When Cd3SnAt8 (Pm, No. 6) is calculated with rVV10, the atomic volume is 40.5 Å³ per atom.